Calculated properties

Calculations on KHg2RhF8 in P2/m, no. 10 with DFT-r2SCAN yield a mean Bader charge (K) of 0.89 e, a mean Bader charge (Hg) of 1.33 e, a mean Bader charge (Rh) of 1.69 e and a mean Bader charge (F) of -0.66 e.
With DFT-r2SCAN, we obtain for Ni4PtCu15 in P4/mmm, no. 123 a mean Bader charge (Ni) of -0.07 e, a mean Bader charge (Pt) of -0.69 e and a mean Bader charge (Cu) of 0.07 e.
Calculations on Pd5Pt in Cmmm with DFT-r2SCAN yield a mean Bader charge (Pd) of 0.04 e and a mean Bader charge (Pt) of -0.21 e.
Calculations on Ca2Ir2Si2B in C2/m, no. 12 with DFT-r2SCAN yield a mean Bader charge (Ca) of 1.41 e, a mean Bader charge (Ir) of -1.78 e, a mean Bader charge (Si) of 0.34 e and a mean Bader charge (B) of 0.08 e.
Calculations on RbAuUTe3 in Cmcm, no. 63 with r²SCAN+rVV10 yield a mean Bader charge (Rb) of 0.79 e, a mean Bader charge (Au) of -0.41 e, a mean Bader charge (U) of 1.78 e and a mean Bader charge (Te) of -0.72 e.
With r²SCAN+rVV10, we obtain for Cs2BeVS4 in Fddd, no. 70 a mean Bader charge (Cs) of 0.83 e, a mean Bader charge (Be) of 1.67 e, a mean Bader charge (V) of 1.54 e and a mean Bader charge (S) of -1.22 e.
Calculations on Ba2IrCu in Amm2, no. 38 with DFT-r2SCAN yield a mean Bader charge (Ba) of 1.09 e, a mean Bader charge (Ir) of -1.57 e and a mean Bader charge (Cu) of -0.61 e.
With DFT-r2SCAN, we obtain for La8RuIrPd2 in P2/m, no. 10 a mean Bader charge (La) of 1.07 e, a mean Bader charge (Ru) of -2.16 e, a mean Bader charge (Ir) of -2.36 e and a mean Bader charge (Pd) of -2.01 e.